Computed values

According to DFT-LDA, ruthenium oxide [Pa-3, cubic] has a formation energy of -1.36 eV/atom. Experimentally, RuO2 (P42/mnm) has a formation enthalpy of -72.8 kcal/mol (298 K).
According to PET-OMat-S (machine-learned potential), Sn$_{3}$Si [P6$_{3}$mc, hexagonal] has a formation energy of 0.12 eV/atom.
According to RPBE, tricopper germanide [P-6m2, hexagonal] has a formation energy of 0.15 eV/atom.
According to GGA-PBE, Sc$_{2}$BC$_{2}$ [I4/mmm, tetragonal] has a formation energy of -0.62 eV/atom.
According to GGA-PBEsol, AlCuPt [Imm2, orthorhombic] (remark: doubtful: it includes the strain energy of another functional's geometry) has a formation energy of -0.59 eV/atom.
According to PBE+D3, BiSbS$_{3}$ [R3m, rhombohedral] has a formation energy of -0.35 eV/atom.
At the rSCAN level, MgCd2ZnSe4 [P3m1] (remark: doubtful: it includes the strain energy of another functional's geometry) shows a formation energy of -0.93 eV/atom.
According to PET-MAD-S 1.6 (machine-learned potential), SnCsBrI$_{2}$ perovskite [P4/mmm, tetragonal] has a formation energy of -1.29 eV/atom.